{"formula": "quartz (silica)", "sg": "P3₂21", "case": "arsenic atom occupying a silicon lattice site paired with an interstitial hydrogen atom, net spin 1 μB at charge +1 and 0 μB at charge 0, in a metastable form at charge +1", "xc": "DD-r²SCAN", "remark": "it has rearranged away from the named sites; one charge is never the lowest (negative U); one vibration describes it poorly; such barriers missed their lab check, and real ones can be far lower", "classical hole trapping barrier from configuration-coordinate potential energy curves, defect charge 0 before capture [eV]": 1.76, "Marcus-theory energy barrier to hole capture, initial charge 0 [eV]": 0.35}
{"formula": "IGZO (InGaZnO₄)", "sg": "P2/m", "case": "rhenium atom occupying a gallium lattice site, with its cations ordered, net spin 2 μB at charge +2 and 3 μB at charge +1", "xc": "HISS", "remark": "from an extrapolated curve; such barriers missed their lab check, and real ones can be far lower", "ΔEb for electron capture, q = +2 (classical, from potential energy curves along the configuration coordinate) [eV]": 0.09, "nonradiative electron capture barrier in the Marcus approximation, charge state +2 before capture [eV]": 0.08, "classical hole trapping barrier from configuration-coordinate potential energy curves, defect charge +1 before capture [eV]": 0.53, "Marcus-theory energy barrier to hole capture, initial charge +1 [eV]": 0.45}
{"formula": "bixbyite indium oxide", "case": "chromium atom occupying an indium lattice site, on the In site with 6 O neighbours at a mean 2.18 Å, net spin 2 μB at charge +1 and 3 μB at charge 0, in a metastable form at charge +1", "xc": "HISS", "remark": "such barriers missed their lab check, and real ones can be far lower", "ΔEb for electron capture, q = +1 (classical, from potential energy curves along the configuration coordinate) [eV]": 0.48, "nonradiative electron capture barrier in the Marcus approximation, charge state +1 before capture [eV]": 0.52}
{"formula": "ordered Hf₀.₅Zr₀.₅O₂", "sg": "Pc", "case": "cobalt atom occupying a hafnium lattice site, net spin 5 μB at charge 0 and 4 μB at charge -1", "xc": "r2SCAN", "remark": "the same atoms are lower as another defect; the spin is unsure; the host also self-traps holes; such barriers missed their lab check, and real ones can be far lower", "classical hole trapping barrier from configuration-coordinate potential energy curves, defect charge -1 before capture [eV]": 0.00, "Marcus-theory energy barrier to hole capture, initial charge -1 [eV]": 0.00}
{"formula": "o-hafnium oxide", "sg": "Pca2₁", "case": "vacancy on the hafnium sublattice, net spin 1 μB at charge -1 and 0 μB at charge -2", "xc": "r2SCAN", "remark": "from an extrapolated curve; such barriers missed their lab check, and real ones can be far lower", "classical hole trapping barrier from configuration-coordinate potential energy curves, defect charge -2 before capture [eV]": 0.01}
{"formula": "beta-silicon nitride", "case": "carbon atom occupying a silicon lattice site paired with an interstitial hydrogen atom, net spin 1 μB at charge 0 and 0 μB at charge -1, in a metastable form at charge 0", "xc": "HSE06", "remark": "it has rearranged away from the named sites; one charge is never the lowest (negative U); such barriers missed their lab check, and real ones can be far lower", "ΔEb for electron capture, q = 0 (classical, from potential energy curves along the configuration coordinate) [eV]": 2.34, "Marcus-theory energy barrier to hole capture, initial charge -1 [eV]": 0.19}
{"formula": "4H-SiC", "sg": "P63mc", "case": "vacancy of C next to a vacancy of C, on the quasi-cubic site of C and the quasi-cubic site of C, net spin 0 μB at charge 0 and 1 μB at charge -1", "xc": "HISS", "remark": "from an extrapolated curve; such barriers missed their lab check, and real ones can be far lower", "ΔEb for electron capture, q = 0 (classical, from potential energy curves along the configuration coordinate) [eV]": 0.13}
{"formula": "alpha-Al2O3", "sg": "R-3c", "case": "interstitial Ir, net spin 0 μB at charge +3 and 1 μB at charge +2, in a metastable form at charge +3", "xc": "DD-r²SCAN", "remark": "the same atoms are lower as another defect; the carrier changes its orbital on the way; from an extrapolated curve; such barriers missed their lab check, and real ones can be far lower", "ΔEb for electron capture, q = +3 (classical, from potential energy curves along the configuration coordinate) [eV]": 1.29}
{"formula": "silicon (Si)", "case": "vacancy paired with an interstitial lithium atom, net spin 2 μB at charge -1 and 1 μB at charge -2", "xc": "HISS", "remark": "the spin is unsure; from an extrapolated curve; such barriers missed their lab check, and real ones can be far lower", "classical hole trapping barrier from configuration-coordinate potential energy curves, defect charge -2 before capture [eV]": 1.91}
{"formula": "monoclinic gallium oxide", "case": "vacancy on the gallium sublattice, on the Ga site with 4 O neighbours at a mean 1.84 Å, net spin 2 μB at charge -1 and 1 μB at charge -2, in a metastable form at charge -2", "xc": "r2SCAN", "remark": "one charge is never the lowest (negative U); the carrier changes its orbital on the way; such barriers missed their lab check, and real ones can be far lower", "ΔEb for electron capture, q = -1 (classical, from potential energy curves along the configuration coordinate) [eV]": 0.46, "nonradiative electron capture barrier in the Marcus approximation, charge state -1 before capture [eV]": 0.21}
{"formula": "zinc-blende SiGe", "sg": "F-43m", "case": "Ta on Si's site, an ordered alloy, net spin 0 μB at charge +1 and 1 μB at charge 0, in a metastable form at charge +1", "xc": "DD-r²SCAN", "remark": "such barriers missed their lab check, and real ones can be far lower", "classical hole trapping barrier from configuration-coordinate potential energy curves, defect charge 0 before capture [eV]": 0.03, "Marcus-theory energy barrier to hole capture, initial charge 0 [eV]": 0.03}
{"formula": "germanium (Ge)", "case": "germanium interstitial, net spin 0 μB at charge +2 and 1 μB at charge +1", "xc": "DD-r²SCAN", "remark": "one charge is never the lowest (negative U); one vibration describes it poorly; such barriers missed their lab check, and real ones can be far lower", "classical hole trapping barrier from configuration-coordinate potential energy curves, defect charge +1 before capture [eV]": 0.07}
{"formula": "monoclinic ZrO2", "sg": "P21/c", "case": "Ge on Zr's site, net spin 1 μB at charge +1 and 0 μB at charge 0", "xc": "HISS", "remark": "such barriers missed their lab check, and real ones can be far lower", "ΔEb for electron capture, q = +1 (classical, from potential energy curves along the configuration coordinate) [eV]": 2.45}